Computed values

CaCuH3 (Pm-3m), Co substituting for Cu, 1 in 8 by DFT (PBE) (remark: doubtful: it includes the strain energy of another functional's geometry) => substitution energy -0.74 eV
Ni2CuSn (Cmcm), (001) slab, film thickness 6.5 Å by DFT (PBE) => mean distance to the nearest neighbour 2.571 Å, distance between the film's outermost nuclei 4.698 Å, shortest distance between two atoms 2.513 Å
FeCoB2 (P21/m) by DFT (PBE) => formation energy -0.37 eV per atom
CdAs2 (I4122) by PET-OMat-S+D3(BJ) (machine-learned potential) => bulk modulus 41 GPa